crystal  system  method  remark  result
non-crystalline InGaZnO4 carrying 6.9 OH per nm² of surface  Cl atom (bonded to Si, and to In of the surface) of intact adsorbed Si2Cl6, θ = 0.86 nm⁻²  r2SCAN ΔSCF on r2SCAN+rVV10 geometries  not checked against measurements; one small patch, and a learned potential made the glass; the surface is metastable, as it has a lower form; at best metastable, as a reacted form is lower; a bond of the surface opens  Cl 2p3/2 core-level shift (CLS) from the line of Cl bound to Si in gas-phase Si2Cl6 -1.78 eV; Cl 2p3/2 binding-energy shift excluding final-state relaxation, relative to Cl bound to Si in gaseous Si2Cl6 -0.36 eV; screening contribution to the Cl 2p3/2 binding energy shift with respect to Cl bound to Si in gaseous Si2Cl6 -1.42 eV
uncovered (0001) face of ruthenium  Cl atom (bonded to Si, and to Ru of the surface) of intact adsorbed SiMe3Cl, θ = 0.99 nm⁻²  PBEsol ΔSCF on r2SCAN+rVV10 geometries  not checked against measurements; at best metastable, as a reacted form is lower  core-level Cl 2p3/2 binding-energy shift (relative to Cl bonded to Si in gaseous SiMe3Cl, after adding the adsorbate-free surface's work function) -0.50 eV
hydroxylated α-cristobalite SiO2(101) (single silanols, 4.9 OH/nm²)  Cl atom (in Cl2HMoO2; bonded to Mo; accepting an H bond from O; one of 2 alike) of the adsorbed product of the step O-MoOCl3* + H2O → O-MoOCl2(OH)* + HCl (earlier: MoOCl4 binds at O-H and loses Cl as HCl), θ = 0.61 nm⁻²  PBEsol ΔSCF on r2SCAN+rVV10 geometries  not checked against measurements; the product may have lower forms  Cl 2p3/2 core-level shift (CLS) from the line of Cl bound to Mo in gas-phase MoOCl4 -1.37 eV
bare monoclinic HfO2(-111)  Cl atom (bonded to Hf of the surface) of reacted HCl (split into Cl (on Hf) and H (on O)), coverage 0.76 per nm²  HSE06 ΔSCF on r2SCAN+rVV10 geometries  not checked against measurements; other products may be lower  Cl 2p3/2 core-level shift (CLS) from the line of Cl bound to H in gas-phase HCl -3.99 eV